Simulation summary

When Cs₃GaF₆ [R3̄] is calculated with hybrid DFT (HSE06), the ΔHf is -2.90 eV atom⁻¹.
When LaYP₂ [R3̄m] is calculated with vdW-DF-C09 (remark: doubtful: it includes the strain energy of another functional's geometry), the ΔHf is -1.65 eV atom⁻¹.